First-principles data

compound, theory, remark, "defect segregation energy, E_seg, from the NiAl bulk to the boundary (negative for attraction) [eV]"
diffusion of the Al vacancy along the Σ9 (221)[1-10] symmetric tilt grain boundary in CsCl-type NiAl, RPBE, not checked against measurements, -0.27